Fm-3m MgO(100) on F-43m ErAuSn(100) | r²SCAN+rVV10 with HSE06 band edges (remark: 4f levels left out) | valence band offset Ev(film) − Ev(substrate): -3.45 eV | conduction band offset Ec(film) − Ec(substrate): 3.22 eV
rhombohedral LiNbO₃ (112̄0)/TiO₂ (100) (P4₂/mnm) interface | r²SCAN+rVV10 with HSE06 band edges | valence band offset Ev(film) − Ev(substrate): -1.04 eV | conduction band offset Ec(film) − Ec(substrate): 0.62 eV
hexagonal CaP (101̄0)/monoclinic LaNbO₄ (010) interface | r²SCAN+rVV10 with HSE06 band edges | valence band offset Ev(film) − Ev(substrate): 4.13 eV | conduction band offset Ec(film) − Ec(substrate): -0.11 eV
orthorhombic PbZrO₃ (001)/tetragonal InGaAs₂ (001) [zincblende (100)] interface | r²SCAN+rVV10 with HSE06 band edges | valence band offset Ev(film) − Ev(substrate): -1.85 eV | conduction band offset Ec(film) − Ec(substrate): 1.12 eV